DFT results

Crystal & Case & Theory & Remark & Polarization switching barrier [meV per formula unit] & ΔE(reversed − initial), same dopant site occupancy [meV per formula unit] & c-axis spontaneous polarization, half the polarization change on switching [μC/cm2] & P_s along the film normal [μC/cm2] \\
\hline
polar o-HfO2 with 6.25% of the cations replaced by Er and 1.56% of the O sites left vacant as compensation & (111) film at -2% biaxial strain, one quasi-random Hf30Er2O63 cell, uniform polarization reversal through the tetragonal structure & r2SCAN+rVV10 & not checked against measurements & 56.8 & 18.2 & 52.7 & 31.4 \\